NH2NH adsorbed on Mo(110) precovered with 1.1 PhMe per nm², 1.75 nm² cell by rev-vdW-DF2 -> d(N_ads–Mo_surf), shortest 2.16 Å, N–H bond length in the adsorbate 1.03 Å, r(N–N) within the adsorbate 1.46 Å